| crystal | case | theory | remark | result |
|---|---|---|---|---|
| Si(100)-(2×1):Cl with one Cl on each dimer atom | etch step (*Ge)SiCl3 + Cl(g) → *Ge• + SiCl4(g) (Cl• breaking the last Si-Ge back bond, from the Si side; once the site has reacted with 2 Cl2; Ge in place of two of the site's Si neighbours), lateral cell area of 1.18 nm² | HSE06-D3(BJ)//r2SCAN+rVV10 | not checked against measurements; includes the strain of a crowded layer; without the halogen atom's spin-orbit coupling | adsorption energy before reaction (negative if bound) -0.29 eV; reaction energy (from the separated reactants to the separated products) -4.19 eV; reaction energy (from the separated reactants to the adsorbed products, before desorption) -4.61 eV |
| α-cristobalite SiO2(101) with 4.9 single silanols per nm² | etch step (*O)3Si(NH2) + H2O(g) → (*O)3Si(OH) + NH3(g) (H2O replacing NH2), 1.63 nm² cell | rev-vdW-DF2//r2SCAN+rVV10 | not checked against measurements | adsorption energy before reaction (negative if bound) -0.70 eV; reaction energy (from the separated reactants to the separated products) -0.24 eV; reaction energy (from the separated reactants to the separated products, at the best site found) -0.35 eV; reaction energy (from the separated reactants to the adsorbed products, before desorption) -0.51 eV; desorption energy of the gaseous product 0.27 eV |